{"compound": "K2 La2 Pa1 Se6", "space_group": "C2/m", "method": "r2SCAN+rVV10", "number of 3p electrons per potassium atom in filled states": 6.0, "K 3p-band center vs. VBM (occupied states) [eV]": -14.57, "number of 5d electrons per lanthanum atom in filled states": 1.7, "number of 4f electrons per lanthanum atom in filled states": 0.2, "La 4f-band center vs. VBM (occupied states) [eV]": -2.34, "number of 6d electrons per protactinium atom in filled states": 2.4}